Computed values

When RhCu7 (space group No. 225) (under biaxial strain of -1% in the (001) plane) is calculated with HSE, the volume per atom is 12.2 Å³/atom.